DFT results

transition-state theory on HSE06-D3(BJ)//r²SCAN+rVV10 predicts that the reaction O-H* + RuO4 → O-RuO3(OH)* at a full inhibitor layer of acetic acid (bound by AcOH + OH* → C2H3O2* + H2O; 3.4 per nm²) on amorphous SiO2 surface bearing 4.1 OH groups per nm² (surface cell area 1.45 nm², p = 10 Pa) (remark: not checked against measurements; one patch of a glass that a learned potential made; the slab has a lower form; with estimated vibrations) has a log10 of the rate constant from the adsorbed state in s⁻¹ at 250 °C of -7.3.
transition-state theory on HSE06-D3(BJ)//r²SCAN+rVV10 predicts that the reaction Mo(cht)(CO)2* + H2 → MoH(CO)2(cht·H)* on noncrystalline Si3N4 having NH2 at 4.3 per nm² and NH at 4.3 per nm², plus the surface species produced by Mo(cht)(CO)3 → Mo(cht)(CO)2* + CO (surface cell area 1.16 nm², p = 10 Pa) (remark: not checked against measurements; a lower path may exist; its edge-sharing tetrahedra may be unusually reactive; one patch of a glass that a learned potential made; the slab has a lower form) has a log10 of the rate constant from the adsorbed state in s⁻¹ at 250 °C of -0.1.